{"compound": "Bi4SeS5", "space_group": "C2/m", "system": "interstitial Ag", "method": "the study of a defect (r2SCAN+rVV10, against HSE06's band edges)", "ΔH_f of the defect at E_F = E_VBM + E_g/2 in its most favorable growth limit [eV]": -0.80, "interstitial formation energy at mid-gap (elemental reference) [eV]": -0.80}
{"compound": "SrIn2Te2Se2", "space_group": "Cccm", "system": "Hf on Sr's site", "method": "the study of a defect (r2SCAN+rVV10, against HSE06's band edges)", "ΔH_f of the defect at E_F = E_VBM + E_g/2 in its most favorable growth limit [eV]": 2.96}